First-principles data

r2SCAN on HSE06 geometries run on α-quartz SiO2, complex of a silicon vacancy and a carbon atom occupying a silicon lattice site, charge -3, spin 1/2, about C1 symmetry, nucleus: O with 1 Si at 1.58 Å, 2.26 Å from the atom with the most spin (remark: HSE06, which gave the structure, may spread the hole too far) finished: ¹⁷O nuclear quadrupole coupling e²Qq/h = -5.64 MHz, spin-up minus spin-down electron count in the atom's Voronoi cell = 0.363 electrons